First-principles data

Compound & Symmetry & System & Theory & Calculated VBM–CBM gap [eV] \\
\hline
(001)-oriented Al4 Ge1 O8 surface & #12 & 22.8 Å thick layer & HSE06@PBE & 3.99 \\